Calculated properties

hybrid DFT (HSE06) run on C₂₀H₁₈O₂ (P-1, #2) finished: calculated least direct gap = 4.70 eV, calculated band gap with spin-orbit coupling = 4.70 eV
hybrid DFT (HSE06) run on CsAg₂Br₃ (Cmcm, #63) finished: calculated band gap = 3.31 eV
DFT (r2SCAN) run on YZnGa (P6₃/mmc, #194) finished: reflectance (450 nm) = 39 %, reflectance (550 nm) = 43 %, reflectance (633 nm) = 55 %, reflectance (650 nm) = 57 %
DFT (r2SCAN) run on ScCoNiZn (F-43m) finished: formation energy = -0.28 eV/atom